Crystal; Symmetry; Case; Method; E_vac − E_CBM [eV]
Ca1 H1 P1 Zn1(11-20); P63mc; film thickness 7.9 Å; HSE06 hybrid DFT; 2.3
SrS; -; (001) film, about 15 Å thick; GGA-PBEsol; 2.2
Mg1 P1 Se3; R-3; two-dimensional structure, thickness 1 layer; optB86b-vdW; 3.9
Br6 Cd1 Cs1 Sc1(11-20); P312; film thickness 3.5 Å; r2SCAN meta-GGA; 3.1